Simulation summary

| compound | space group | case | method | remark | result |
|---|---|---|---|---|---|
| zinc-blende AlP | F-43m | Zr on Al's site | r²SCAN with HSE06 band edges + a polaron self-interaction correction | this method missed its lab check on levels | zero-phonon transition energy for hole capture by the q = 0 defect 1.70 eV; relaxation energy for hole capture in charge state 0 0.13 eV; PL band width W(300 K) for hole capture by the 0 state 0.20 eV |
| alpha-alumina | R-3c, no. 167 | substitutional Mo on the Al site (Mo_Al) | DD-RSH-CAM | - | no-phonon line energy for electron trapping by the defect in charge state +1 5.57 eV; dFC (electron capture, initial charge state +1) 1.18 eV; average vibrational quantum for electron capture by a centre of charge +1 100 meV; Huang–Rhys factor (lower bound) for electron capture in the +1 charge state 11.8; classical ΔEb for nonradiative electron capture at charge +1 4.06 eV; PL band maximum ħω_max for radiative capture of a CBM electron in charge state +1 4.38 eV |
| AlAs (aluminum arsenide) | - | substitutional Li on the Al site (Li_Al) | hybrid DFT (HSE06) | - | no-phonon line energy for electron trapping by the defect in charge state -1 1.39 eV; dFC (electron capture, initial charge state -1) 0.30 eV; average vibrational quantum for electron capture by a centre of charge -1 37 meV; Huang–Rhys factor (lower bound) for electron capture in the -1 charge state 8.2; classical ΔEb for nonradiative electron capture at charge -1 0.96 eV; PL band maximum ħω_max for radiative capture of a CBM electron in charge state -1 1.08 eV |
| wurtzite cadmium sulfide | P63mc, no. 186 | substitutional N on the S site (N_S) | DD-RSH-CAM | this method missed its lab check on levels | no-phonon line energy for electron trapping by the defect in charge state 0 1.64 eV; dFC (electron capture, initial charge state 0) 0.84 eV; average vibrational quantum for electron capture by a centre of charge 0 24 meV; Huang–Rhys factor (lower bound) for electron capture in the 0 charge state 34.2; classical ΔEb for nonradiative electron capture at charge 0 0.19 eV; PL band maximum ħω_max for radiative capture of a CBM electron in charge state 0 0.81 eV |
| diamond (carbon) | - | substitutional F dopant (F_C) | hybrid DFT (HSE06) | - | zero-phonon transition energy for hole capture by the q = -1 defect 3.50 eV; relaxation energy for hole capture in charge state -1 0.08 eV; average phonon energy for hole capture in charge state -1 132 meV; lower bound on the HR factor for hole capture at charge -1 0.6; classical barrier height Eb for nonradiative h⁺ capture at q = -1 35.56 eV; PL band maximum ħω_max for radiative capture of a VBM hole in charge state -1 3.41 eV |
| β-Si3N4 | P63/m | Na on Si's site | DD-RSH-CAM | - | no-phonon line energy for electron trapping by the defect in charge state -2 3.96 eV; dFC (electron capture, initial charge state -2) 1.51 eV; PL band maximum ħω_max for radiative capture of a CBM electron in charge state -2 2.45 eV; emission linewidth at 300 K for electron capture by the -2 charge state 0.85 eV |
| bixbyite In2O3 | Ia-3 | interstitial Ti | hybrid DFT (HSE06) | a lower state may be missing; this method missed its lab check on levels | zero-phonon transition energy for hole capture by the q = +3 defect 2.06 eV; relaxation energy for hole capture in charge state +3 1.25 eV; average phonon energy for hole capture in charge state +3 61 meV; lower bound on the HR factor for hole capture at charge +3 20.4; classical barrier height Eb for nonradiative h⁺ capture at q = +3 0.13 eV; PL band maximum ħω_max for radiative capture of a VBM hole in charge state +3 0.81 eV |
| HfZrO4 (HZO) | P21, no. 4 | substitutional Ge on the Hf site (Ge_Hf), ordered alloy | r²SCAN with HSE06 band edges | - | zero-phonon transition energy for hole capture by the q = -2 defect 3.58 eV; relaxation energy for hole capture in charge state -2 1.25 eV; average phonon energy for hole capture in charge state -2 57 meV; lower bound on the HR factor for hole capture at charge -2 21.9; classical barrier height Eb for nonradiative h⁺ capture at q = -2 1.08 eV; PL band width W(300 K) for hole capture by the -2 state 0.70 eV |
| tetragonal PbTiO3 | P4mm | As on Ti's site | r²SCAN with HSE06 band edges | this method missed its lab check on levels | zero-phonon transition energy for hole capture by the q = -1 defect 1.58 eV; relaxation energy for hole capture in charge state -1 1.02 eV; average phonon energy for hole capture in charge state -1 71 meV; lower bound on the HR factor for hole capture at charge -1 14.2; classical barrier height Eb for nonradiative h⁺ capture at q = -1 0.08 eV |
| Si2ON2 (disilicon dinitride oxide) | Cmc21, no. 36 | substitutional Ca on the Si site (Ca_Si) | r²SCAN with HSE06 band edges + a polaron self-interaction correction | - | no-phonon line energy for electron trapping by the defect in charge state -1 3.71 eV; dFC (electron capture, initial charge state -1) 1.18 eV; average vibrational quantum for electron capture by a centre of charge -1 85 meV; classical ΔEb for nonradiative electron capture at charge -1 1.35 eV; emission linewidth at 300 K for electron capture by the -1 charge state 0.78 eV |
| B-tantalum pentoxide | C2/c, no. 15 | substitutional Ca on the Ta site (Ca_Ta) | DD-RSH-CAM | - | no-phonon line energy for electron trapping by the defect in charge state -2 3.21 eV; dFC (electron capture, initial charge state -2) 1.96 eV; average vibrational quantum for electron capture by a centre of charge -2 56 meV; Huang–Rhys factor (lower bound) for electron capture in the -2 charge state 34.9; classical ΔEb for nonradiative electron capture at charge -2 0.20 eV; PL band maximum ħω_max for radiative capture of a CBM electron in charge state -2 1.25 eV |
| ferroelectric orthorhombic zirconia | - | substitutional Nb on the Zr site (Nb_Zr) | DD-RSH-CAM | this method missed its lab check on levels | zero-phonon transition energy for hole capture by the q = 0 defect 4.40 eV; relaxation energy for hole capture in charge state 0 1.10 eV; average phonon energy for hole capture in charge state 0 76 meV; lower bound on the HR factor for hole capture at charge 0 14.5; classical barrier height Eb for nonradiative h⁺ capture at q = 0 2.48 eV; PL band maximum ħω_max for radiative capture of a VBM hole in charge state 0 3.30 eV |
| B-niobium pentoxide | C2/c, no. 15 | substitutional Ga on the Nb site (Ga_Nb) | hybrid DFT (HSE06) | a charge may not be stable | no-phonon line energy for electron trapping by the defect in charge state -1 2.85 eV; dFC (electron capture, initial charge state -1) 1.78 eV; average vibrational quantum for electron capture by a centre of charge -1 49 meV; Huang–Rhys factor (lower bound) for electron capture in the -1 charge state 36.4; classical ΔEb for nonradiative electron capture at charge -1 0.16 eV; PL band maximum ħω_max for radiative capture of a CBM electron in charge state -1 1.07 eV |
| 2H-tungsten diselenide | - | substitutional H on the Se site (H_Se) | r²SCAN+rVV10 with HSE06 band edges | this method missed its lab check on levels | zero-phonon transition energy for hole capture by the q = -1 defect 1.03 eV; relaxation energy for hole capture in charge state -1 0.19 eV; average phonon energy for hole capture in charge state -1 58 meV; classical barrier height Eb for nonradiative h⁺ capture at q = -1 0.93 eV; PL band width W(300 K) for hole capture by the -1 state 0.28 eV |
| rutile SnO2 | P42/mnm | Ba on Sn's site | DD-RSH-CAM | - | zero-phonon transition energy for hole capture by the q = -1 defect 2.10 eV; relaxation energy for hole capture in charge state -1 1.05 eV; average phonon energy for hole capture in charge state -1 48 meV; lower bound on the HR factor for hole capture at charge -1 21.9; classical barrier height Eb for nonradiative h⁺ capture at q = -1 0.26 eV; PL band maximum ħω_max for radiative capture of a VBM hole in charge state -1 1.04 eV |
| 4H-silicon carbide | P63mc, no. 186 | substitutional H on the C site (H_C), site 2a, first coordination shell 4 × Si, average site–Si distance 1.89 Å | DD-RSH-CAM | - | zero-phonon transition energy for hole capture by the q = 0 defect 2.12 eV; relaxation energy for hole capture in charge state 0 0.41 eV; average phonon energy for hole capture in charge state 0 80 meV; lower bound on the HR factor for hole capture at charge 0 5.1; classical barrier height Eb for nonradiative h⁺ capture at q = 0 1.79 eV; PL band maximum ħω_max for radiative capture of a VBM hole in charge state 0 1.71 eV |
| monoclinic arsenic triselenide | P21/c, no. 14 | B interstitial (B_i) | r²SCAN+rVV10 with HSE06 band edges | a lower state may be missing | zero-phonon transition energy for hole capture by the q = 0 defect 1.00 eV; relaxation energy for hole capture in charge state 0 0.40 eV; average phonon energy for hole capture in charge state 0 13 meV; lower bound on the HR factor for hole capture at charge 0 30.5; classical barrier height Eb for nonradiative h⁺ capture at q = 0 0.22 eV; PL band width W(300 K) for hole capture by the 0 state 0.34 eV |
| YAG (YAG) | - | substitutional Ti on the Al site (Ti_Al), site 16a, first coordination shell 6 × O, average site–O distance 1.92 Å | r²SCAN with HSE06 band edges | this method missed its lab check on levels | zero-phonon transition energy for hole capture by the q = 0 defect 4.52 eV; relaxation energy for hole capture in charge state 0 1.13 eV; average phonon energy for hole capture in charge state 0 79 meV; lower bound on the HR factor for hole capture at charge 0 14.3; classical barrier height Eb for nonradiative h⁺ capture at q = 0 2.56 eV; PL band width W(300 K) for hole capture by the 0 state 0.73 eV |
| cubic yttrium oxide | - | N interstitial (N_i) | r²SCAN with HSE06 band edges | a lower state may be missing | zero-phonon transition energy for hole capture by the q = -1 defect 2.93 eV; relaxation energy for hole capture in charge state -1 1.27 eV; average phonon energy for hole capture in charge state -1 68 meV; lower bound on the HR factor for hole capture at charge -1 18.6; classical barrier height Eb for nonradiative h⁺ capture at q = -1 0.54 eV; PL band width W(300 K) for hole capture by the -1 state 0.74 eV |
| cuprite (cuprous oxide) | - | substitutional N on the O site (N_O) | hybrid DFT (HSE06) | not checked against measurements | no-phonon line energy for electron trapping by the defect in charge state 0 1.43 eV; dFC (electron capture, initial charge state 0) 0.04 eV; PL band maximum ħω_max for radiative capture of a CBM electron in charge state 0 1.38 eV; emission linewidth at 300 K for electron capture by the 0 charge state 0.11 eV |
| 3R-molybdenum disulfide | - | substitutional Al on the Mo site (Al_Mo) | hybrid DFT (HSE06) | the carriers may be the host's own; not checked against measurements | no-phonon line energy for electron trapping by the defect in charge state 0 1.09 eV; dFC (electron capture, initial charge state 0) 0.08 eV; PL band maximum ħω_max for radiative capture of a CBM electron in charge state 0 1.01 eV; emission linewidth at 300 K for electron capture by the 0 charge state 0.15 eV |
| monoclinic hafnium oxide | - | substitutional Ag on the Hf site (Ag_Hf) | hybrid DFT (HSE06) | - | zero-phonon transition energy for hole capture by the q = -3 defect 2.92 eV; relaxation energy for hole capture in charge state -3 1.12 eV; average phonon energy for hole capture in charge state -3 59 meV; lower bound on the HR factor for hole capture at charge -3 19.1; classical barrier height Eb for nonradiative h⁺ capture at q = -3 0.72 eV; PL band maximum ħω_max for radiative capture of a VBM hole in charge state -3 1.80 eV |
| ZnInGaO4 (indium gallium zinc oxide) | R3m, no. 160 | substitutional W on the Ga site (W_Ga) | r²SCAN with HSE06 band edges | an unsure finite-size correction | zero-phonon transition energy for hole capture by the q = +2 defect 2.15 eV; relaxation energy for hole capture in charge state +2 0.94 eV; average phonon energy for hole capture in charge state +2 80 meV; lower bound on the HR factor for hole capture at charge +2 11.8; classical barrier height Eb for nonradiative h⁺ capture at q = +2 0.38 eV; PL band width W(300 K) for hole capture by the +2 state 0.68 eV |
| ceria (CeO2) | Fm-3m, no. 225 | substitutional Zn on the Ce site (Zn_Ce) | hybrid DFT (HSE06) | a charge may not be stable | no-phonon line energy for electron trapping by the defect in charge state +1 2.17 eV; dFC (electron capture, initial charge state +1) 1.15 eV; average vibrational quantum for electron capture by a centre of charge +1 85 meV; Huang–Rhys factor (lower bound) for electron capture in the +1 charge state 13.5; classical ΔEb for nonradiative electron capture at charge +1 0.23 eV; PL band maximum ħω_max for radiative capture of a CBM electron in charge state +1 1.02 eV |
| h-boron nitride | P63/mmc, no. 194 | substitutional Cl on the N site (Cl_N) | DD-RSH-CAM | a charge may not be stable | no-phonon line energy for electron trapping by the defect in charge state +1 3.63 eV; dFC (electron capture, initial charge state +1) 1.62 eV; average vibrational quantum for electron capture by a centre of charge +1 61 meV; Huang–Rhys factor (lower bound) for electron capture in the +1 charge state 26.5; classical ΔEb for nonradiative electron capture at charge +1 0.63 eV; PL band maximum ħω_max for radiative capture of a CBM electron in charge state +1 2.01 eV |
| trigonal Te | P3121 | O on Te's site | r²SCAN+rVV10 with HSE06 band edges | an unsure finite-size correction; this method missed its lab check on levels | no-phonon line energy for electron trapping by the defect in charge state -1 0.31 eV |
| GeSi3 | P-4m2, no. 115 | substitutional Sc on the Ge site (Sc_Ge), ordered alloy | DD-RSH-CAM | a charge may not be stable; this method missed its lab check on levels | no-phonon line energy for electron trapping by the defect in charge state 0 0.62 eV; dFC (electron capture, initial charge state 0) 0.17 eV; average vibrational quantum for electron capture by a centre of charge 0 26 meV; Huang–Rhys factor (lower bound) for electron capture in the 0 charge state 6.4; classical ΔEb for nonradiative electron capture at charge 0 0.30 eV; PL band maximum ħω_max for radiative capture of a CBM electron in charge state 0 0.45 eV |
| trigonal lithium niobate | - | substitutional Cu on the Li site (Cu_Li) | hybrid DFT (HSE06) | this method missed its lab check on levels | zero-phonon transition energy for hole capture by the q = 0 defect 3.20 eV; relaxation energy for hole capture in charge state 0 1.38 eV; average phonon energy for hole capture in charge state 0 52 meV; lower bound on the HR factor for hole capture at charge 0 26.8; classical barrier height Eb for nonradiative h⁺ capture at q = 0 0.59 eV; PL band maximum ħω_max for radiative capture of a VBM hole in charge state 0 1.81 eV |
| alpha-quartz GeO2 | P3121 | Ga on Ge's site | hybrid DFT (HSE06) | not checked against measurements | no-phonon line energy for electron trapping by the defect in charge state 0 4.24 eV; dFC (electron capture, initial charge state 0) 1.40 eV; average vibrational quantum for electron capture by a centre of charge 0 59 meV; Huang–Rhys factor (lower bound) for electron capture in the 0 charge state 23.6; classical ΔEb for nonradiative electron capture at charge 0 1.45 eV; PL band maximum ħω_max for radiative capture of a CBM electron in charge state 0 2.84 eV |
| AlSb (aluminum antimonide) | - | substitutional Na on the Al site (Na_Al) | DD-RSH-CAM | may be too deep | no-phonon line energy for electron trapping by the defect in charge state -1 0.98 eV; dFC (electron capture, initial charge state -1) 0.16 eV; average vibrational quantum for electron capture by a centre of charge -1 28 meV; classical ΔEb for nonradiative electron capture at charge -1 1.03 eV; PL band maximum ħω_max for radiative capture of a CBM electron in charge state -1 0.82 eV; emission linewidth at 300 K for electron capture by the -1 charge state 0.23 eV |
| InP (indium phosphide) | - | N interstitial (N_i) | r²SCAN+rVV10 with HSE06 band edges | a lower state may be missing | no-phonon line energy for electron trapping by the defect in charge state +1 0.91 eV; dFC (electron capture, initial charge state +1) 0.38 eV; average vibrational quantum for electron capture by a centre of charge +1 28 meV; Huang–Rhys factor (lower bound) for electron capture in the +1 charge state 13.6; classical ΔEb for nonradiative electron capture at charge +1 0.18 eV; emission linewidth at 300 K for electron capture by the +1 charge state 0.35 eV |
| cristobalite-like germanium diselenide | I-42d, no. 122 | Si interstitial (Si_i) | r²SCAN+rVV10 with HSE06 band edges | a lower state may be missing | no-phonon line energy for electron trapping by the defect in charge state +1 1.34 eV; dFC (electron capture, initial charge state +1) 0.40 eV; average vibrational quantum for electron capture by a centre of charge +1 17 meV; Huang–Rhys factor (lower bound) for electron capture in the +1 charge state 24.0; classical ΔEb for nonradiative electron capture at charge +1 0.55 eV; emission linewidth at 300 K for electron capture by the +1 charge state 0.34 eV |